- the gas-phase ion-pair formation e⁻ + ZnF(NH2) → Zn(NH2)⁺ + F⁻ + e⁻: B2GP-PLYP-D3(BJ)//ωB97X-D3(BJ) (remark: not checked against measurements) thermodynamic energy threshold E_thr at 0 K 9.97 eV
- sinoite (Si2N2O), iron-for-silicon substitution (FeSi), in its lowest form at each charge: r²SCAN (remark: not checked against measurements) V_rel (q = -1, EF = VBM) 11.8 Å3, relaxation volume at charge -1, Fermi level at the bottom of the conduction band 1.2 Å3
- gas-phase reaction SbH2(OSiMe3) → SbH + SiMe3(OH): PBE0-D3(BJ) (remark: not checked against measurements; the products need a change of spin) ΔH‡_298K for a single step 196.1 kJ mol⁻¹, ΔS‡ (298 K, 1 bar), one step -2 J/(mol K)
- gas-phase dissociative electron attachment e⁻ + SiBr(OMe) → SiBr + OCH3⁻: B2GP-PLYP-D3(BJ)//ωB97X-D3(BJ) (remark: not checked against measurements) thermodynamic energy threshold E_thr at 0 K 3.25 eV
- beta-Si3N4, germanium–vacancy defect pair (GeSi–VN), on the N site with 3 Si neighbours at a mean 1.74 Å, net spin 0 μB at charge +1 and 1 μB at charge 0, in a metastable form at charge 0: HSE06 (remark: such values missed their lab check) relaxation energy in charge state +1, from the equilibrium geometry of charge state 0 0.84 eV, Huang–Rhys factor on the q = +1 potential energy surface, starting from the q = 0 structure 19, effective phonon energy ħΩ in charge state +1, along the +1/0 configuration coordinate 36 meV, relaxation energy in charge state 0, from the equilibrium geometry of charge state +1 0.84 eV, Huang–Rhys factor on the q = 0 potential energy surface, starting from the q = +1 structure 19, effective phonon energy ħΩ in charge state 0, along the +1/0 configuration coordinate 36 meV
- gas-phase reaction MoCl5 + Si(OCH3)(OSiH3)3 → Mo(OSi(OSiH3)3)Cl4 + CH3Cl, second reactant: a molecular model of a methoxy group; surface modeled: silica: PW6B95-D3(BJ)//ωB97X-D3(BJ) (remark: not checked against measurements) ΔrH(298 K) -73.6 kJ mol⁻¹
- gas-phase dissociative electron attachment e⁻ + SnMe2(vinyl) → SnMe(vinyl) + CH3⁻: r2SCAN-D4//ωB97X-D3(BJ) (remark: not checked against measurements) thermodynamic energy threshold E_thr at 0 K 1.68 eV
- the reaction CH* → C* + H* on Si-terminated PtSi(011) (axes b < a < c): RPBE//rev-vdW-DF2 (remark: the surface itself rearranges) activation barrier relative to the adsorbed reactant 2.21 eV
- SiIN(C(CH3)(NCH3))(CH3) adsorbed on a nickel/silicon-terminated NiSi(111) slab: rev-vdW-DF2 Bader charge on the adsorbate (net) -0.37 e, ΔΦ upon adsorption (1 adsorbate per 1.16 nm²) -1.14 eV, highest harmonic wavenumber of the adsorbate 3098 cm^-1
- bare TiN(100) vs. a-SiO2, σ(OH) = 4.1 nm⁻², initial uptake of bis(tert-butylimido)bis(dimethylamido)molybdenum after the inhibitor trimethoxy(propyl)silane (100 Pa; a full layer wherever it stays), precursor at 10 Pa: transition-state theory on rev-vdW-DF2//r2SCAN+rVV10 (no better than guessing on published processes) (remark: this method missed its lab check on sticking probabilities; first steps on ideal surfaces, not a film's selectivity; one patch of a glass that a learned potential made; the slab has a lower form; this approach missed its lab check on selectivity; uptake on SiO2 may be too high; uptake on TiN(100) may be too high) decimal log of the ratio of uptake rates on TiN(100) and on SiO2 at 150 °C 0.0, decimal log of the ratio of uptake rates on TiN(100) and on SiO2 at 250 °C 0.0, decimal log of the ratio of uptake rates on TiN(100) and on SiO2 at 350 °C 0.0
- the gas-phase reaction B(OEt)3 → B(OEt)2 + OEt: r2SCAN-D4//PBE0-D3(BJ) (remark: not checked against measurements) bond dissociation enthalpy (BDE) at 298 K 525.5 kJ mol⁻¹
- atomic Cl adsorbed on clean Al(111), coverage 0.91 per nm²: RPBE (remark: the same calculation in r2SCAN+rVV10 missed its lab check) adsorption energy E_ads (negative = exothermic) -3.30 eV, adsorption energy E_ads, with ½ E(Cl2) as the adsorbate reference -2.01 eV
- La_i in amorphous Si3N4, mean over cells' lowest sites: DD-PBE0 on r2SCAN geometries (remark: not checked against measurements; a learned potential made the glass; the guest binds to a flaw of the glass in some cells; charge or spin leaves the guest in some cells) ε(+1/0) − Ev 3.59 eV
- gaseous Ga(SiCl3)Cl2: PBE0-D3(BJ) d_Ga-Si (central atom-ligand bond) 2.385 angstrom, d_Ga-Cl (central atom-ligand bond) 2.123 angstrom, intrinsic atomic orbital partial charge on the central gallium 0.57 e, QTAIM charge on the central Ga 1.19 e
- EtSH adsorbed on fluorinated bixbyite In2O3(111), with 3.4 bridging F per nm², coverage 0.56 per nm², intact: rev-vdW-DF2//r2SCAN+rVV10 (remark: not checked against measurements) adsorption energy E_ads (negative = exothermic) -1.04 eV
- bare TiN(100), reaction [C4H9S]* + WF6 → F* + [C4H9S]WF5 at a full inhibitor layer of butanethiol (bound by BuSH → C4H9S* + ½ H2; 5.6 per nm²), 1.78 nm² cell, gas at 10 Pa: transition-state theory on rev-vdW-DF2//r2SCAN+rVV10 (remark: not checked against measurements; from a constrained structure, not a true saddle; in the adsorbed product the ligand only bridges to the surface; other bonds change too; the constraint may raise the top; the reference layer relaxed to a lower form; the top may be a constrained point on the way into the layer; with estimated vibrations) log10(k_rev/s⁻¹) at 400 °C 8.6
- isolated slab with 8 metal-atom layers built from bulk ferroelectric Pca21 Hf0.5Zr0.5O2 in the (110) orientation, polar axis c, Hf and Zr in alternate planes, with 5 H2O taken up on each face per 37 Å² cell: r2SCAN+rVV10 (remark: not checked against measurements) tensile (+) or compressive (−) surface stress along the cell's 5.06 Å axis -1.01 N/m, in-plane surface stress normal to the 5.06 Å lattice vector (positive = tensile) -1.32 N/m, shear surface stress along the 5.06 Å cell edge (absolute value) 0.00 N/m
- Au monomer at a close-packed step on Mo(110): r2SCAN+rVV10 (remark: this method missed its lab check on barriers; the slab's magnetism may be an artefact) upper-terrace diffusion barrier (hopping) 0.222 eV, hopping activation energy along the base of the step 0.275 eV, downhill hopping barrier across the step, from the upper edge 0.302 eV, EES (hopping), descent saddle relative to terrace saddle 0.121 eV
- pristine Ru(0001), C atom (in C9H10O3Ru; bonded to O, and to 3 Ru of the surface) of reacted tricarbonyl(2,3-dimethylbutadiene)ruthenium (split into C8H10O2Ru (on Ru) and CO (on Ru)), coverage 0.99 per nm²: r2SCAN+rVV10 (remark: other products may be lower) C-O bond distance 1.24 angstrom, closest C–Ru contact distance to the surface 2.04 angstrom, d_max(C–Ru_surf) 2.08 angstrom, height above the topmost non-hydrogen atom of the adsorbate-free surface 1.3 angstrom
- bare Cu(111) surface, RuO4 adsorbed on a full inhibitor layer of CF3COOH (bound by CF3COOH → C2O2F3* + ½ H2; 6.1 per nm²), less one molecule per cell,, 1.48 nm² cell, gas at 10 Pa: transition-state theory on optB88-vdW//r2SCAN+rVV10 (remark: not checked against measurements; the inhibitors move aside, over an unknown barrier; with estimated vibrations) lg θeq for molecular adsorption at 250 °C, with no reactions considered 0.0
- self-trapped holes (a peroxide at charge +2) in amorphous In-Ga-Zn oxide (In:Ga:Zn = 5:1:3), on atoms within a few Å of an O site at the top of the valence band, originally bonded to Zn at 1.90 Å, Zn at 1.94 Å, Zn at 1.95 Å, In at 2.64 Å, Fermi level at the conduction band minimum, against the perfect film: r²SCAN (remark: a learned potential made the glass; not checked against measurements, and a related check on crystals missed; a single hole may be bound too weakly; one site in one model) defect formation energy, q = +1 0.91 eV
- α-GeSe (Pnma), Sn on Se's site: HSE06 (remark: a charge may not be stable) ε(0/−1) − Ev 0.81 eV, Ec − ε(0/−1) 0.56 eV, ε(−1/−2) − Ev 0.81 eV, Ec − ε(−1/−2) 0.55 eV
- polar orthorhombic (Pca21) ZrO2 with Nb on 6.25% of the cation sites and N on 3.12% of the anion sites, stress-free, one quasi-random Zr30Nb2O62N2 cell, single domain, axis 1 the long one and 3 along the polarization as counted from fluorite: r2SCAN+rVV10 (remark: not checked against measurements) piezoelectric stress constant e33 -1.69 C/m2, piezoelectric stress constant e31 -2.09 C/m2, piezoelectric stress constant e32 -2.16 C/m2, piezoelectric stress constant e15 -0.35 C/m2, piezoelectric stress constant e24 0.82 C/m2
- Cl adatom on freestanding monolayer 1T-HfS2: HSE06 (remark: such sites, shapes and spins missed their lab check) total magnetic moment (spin only) in charge state +1 0.0 Bohr magnetons, dNN(Cl–S), q = +1 2.00 angstrom, height of chlorine above the surface atomic plane of the 2D layer (charge state +1) 1.92 angstrom, q_Bader(Cl), charge state +1 -0.16 e, total magnetic moment (spin only) in charge state 0 1 Bohr magnetons, dNN(Cl–S), q = 0 2.35 angstrom
- O-site vacancy in 1:5 In:Ga amorphous oxide (cation atomic ratio), 180-atom sample no. 3: HISS (remark: a learned potential made the glass; not checked against measurements; corrected for the glass's own relaxation) Em (long-range, from the deepest site), q = +2 2.08 eV
- isolated Pt atom on defective free-standing ML 1T-PtSe2 (one V_Se, upper Se sublayer), at the transition state for passing through: r2SCAN+rVV10 sheet deformation energy 2.64 eV
- ligand-transfer intermediate in the gas-phase reaction ZrCl4 + BH3 → ZrHCl3 + BH2Cl, singlet, with both the old and the new bonds: ωB97X-D3(BJ) B-Cl internuclear distance for the bond formed in going from reactants to products 1.93 angstrom, MBO of the B–Cl bond that forms in the reaction 0.81
- free-standing (100) slab of nonpolar orthorhombic (Pbcn) HfO2 with 6 cation layers, indexed on a 4.9 × 5.7 × 5.2 Å cell, at +3% biaxial strain, bare: r2SCAN on r2SCAN+rVV10 geometries (remark: not checked against measurements) surface energy (mean of both faces, relative to the equally strained crystal) 1.83 J/m^2, energy with respect to strain-free monoclinic bulk (P21/c) 721.2 meV per cation, energy of the corresponding bulk at the same strain with respect to unstrained monoclinic (P21/c) bulk 122.5 meV per cation, magnitude of the vacuum-level offset between the two faces 0.00 eV
- aqueous conversion of [Bi(C2O4)(H2O)6]⁺ (dodecahedral, singlet, ligand bound by 2 carboxyl O) to [Bi(C2O4)(H2O)5]⁺ (capped trigonal prismatic, singlet, ligand bound by 2 carboxyl O), balanced by liquid water; ligand, in any protonation state: oxalate: ωB97M-V/SMD//B3LYP-D4 with 12 explicit outer waters and a learned potential's vibrations (remark: not checked against measurements; unsure by about 10 kJ/mol) standard Gibbs free energy change at 25 °C 10.0 kJ mol⁻¹
- substitutional C impurity at a lattice site 3.1 Å beneath the (100) surface of W, C relaxes off the site: r2SCAN+rVV10 on rescaled rev-vdW-DF2 geometries (remark: the same calculation in rev-vdW-DF2 missed its lab check on pure metals) substitutional defect formation energy (μ_C from gaseous CH4 minus 2 H2, μ_W from bulk solid W) 4.62 eV, segregation energy E_seg with respect to the same type of site at a depth of 4.6 Å (negative if this site is favoured) 0.00 eV
- monoclinic Ga1 In1 O4 Zn1 (#10), native oxygen interstitial (O_i), Ga and Zn ordered in rows, charge +1, spin 1/2, about Cs symmetry, nucleus: O with 1 O at 1.31 Å, 1 Ga at 2.04 Å and 1 In at 2.31 Å, part of the defect and with the most spin: HSE06 (remark: the state is in doubt) isotropic ¹⁷O HFCC -42.6 MHz, uniaxial hyperfine constant b of the oxygen-17 nucleus (A∥ = a + 2b) -85.3 MHz, spin density integrated over the atom's Voronoi cell 0.487 electrons, site-projected net spin of s character (PAW sphere) 0.008 electrons, integrated p spin density inside the atomic PAW sphere 0.403 electrons
- Ge–Si bond cleavage in GeF3-SiH3 (a cluster model of SiGe) by HF2⁻ in aqueous solution, 3 further explicit waters, etchant at 1 mol/L, associative path: ωB97M-V/C-PCM//B3LYP-D4 (remark: this method missed its lab check; no saddle was found, so a constrained structure stands in for it) ΔG_TS1 relative to the sum of the isolated reactants (Ge–F bond making, T = 25 °C) 31.7 kJ mol⁻¹